DFT results

Task: estimate the HSE06 result for TlIn3F4 [I4mm] (remark: doubtful: it includes the strain energy of another functional's geometry).
Answer: energy of mixing from TlF and InF in the P4/nmm structure -6.545 meV/atom